Formula  Space group  Theory  V/N [Å³ per atom]
Ba1 O8 P2 Si1  #12  r2SCAN meta-GGA  12.5